DFT results

Formula & Symmetry & Functional & Result \\
\hline
Ru₄Ge₃Si & R3 & the study of doping limits (r²SCAN, against HSE06's band edges) & p-type doping limit above the valence-band top -1.19 eV; n-type doping limit below the conduction-band bottom -0.03 eV \\
LaLuSe₃ & P2₁/m & the study of doping limits (r²SCAN+rVV10, against HSE06's band edges) & p-type doping limit above the valence-band top -0.45 eV; n-type doping limit below the conduction-band bottom -0.86 eV \\
B₂AsP & Pmc2₁ & the study of doping limits (r²SCAN+rVV10, against HSE06's band edges) & p-type doping limit above the valence-band top -1.31 eV; n-type doping limit below the conduction-band bottom -0.34 eV \\
NaCaSiTe₃ & C2/m & the study of doping limits (r²SCAN, against HSE06's band edges) & p-type doping limit above the valence-band top 0.98 eV; n-type doping limit below the conduction-band bottom 1.12 eV; lower doping limit 0.98 eV \\
Ge₂O₃ & R3̄ & the study of doping limits (r²SCAN+rVV10, against HSE06's band edges) & p-type doping limit above the valence-band top 0.06 eV; n-type doping limit below the conduction-band bottom 1.28 eV \\
CaMgS₂ & R3̄m & the study of doping limits (r²SCAN, against HSE06's band edges) & p-type doping limit above the valence-band top -0.15 eV; n-type doping limit below the conduction-band bottom 0.26 eV \\
zinc blende InAs & - & the study of doping limits (r²SCAN+rVV10, against HSE06's band edges) & p-type doping limit above the valence-band top -0.75 eV; n-type doping limit below the conduction-band bottom -1.22 eV \\
KBeSb & P6₃/mmc & the study of doping limits (r²SCAN, against HSE06's band edges) & p-type doping limit above the valence-band top -0.54 eV; n-type doping limit below the conduction-band bottom -0.27 eV \\
InGaO₃ & R3̄ & the study of doping limits (r²SCAN, against HSE06's band edges) & p-type doping limit above the valence-band top 1.38 eV; n-type doping limit below the conduction-band bottom -1.12 eV \\
NiSb₂₃O₃₃(OH)₃·H₂O & P1 & the study of doping limits (r²SCAN+rVV10, against HSE06's band edges) & p-type doping limit above the valence-band top 1.15 eV; n-type doping limit below the conduction-band bottom 0.99 eV \\
Pb₂PtHfSn₂O₁₂ & P2/c & the study of doping limits (r²SCAN, against HSE06's band edges) & p-type doping limit above the valence-band top 0.10 eV; n-type doping limit below the conduction-band bottom -0.96 eV \\
CsLu₂CuTeSe₃ & Cmcm & the study of doping limits (r²SCAN+rVV10, against HSE06's band edges) & p-type doping limit above the valence-band top -0.22 eV; n-type doping limit below the conduction-band bottom 0.84 eV \\
Ca2OS & R-3m & the study of doping limits (r²SCAN, against HSE06's band edges) & p-type doping limit above the valence-band top 0.13 eV; n-type doping limit below the conduction-band bottom -0.67 eV \\
CdGeN₂ & I4̄2d & the study of doping limits (r²SCAN, against HSE06's band edges) & p-type doping limit above the valence-band top 1.17 eV; n-type doping limit below the conduction-band bottom -1.24 eV; lower doping limit -1.24 eV \\
Ca2PbO4 & Pbam & the study of doping limits (r²SCAN, against HSE06's band edges) & p-type doping limit above the valence-band top 1.18 eV; n-type doping limit below the conduction-band bottom -0.05 eV \\
BaV₈O₂₁ & P1̄ & the study of doping limits (r²SCAN, against HSE06's band edges) & p-type doping limit above the valence-band top 2.18 eV \\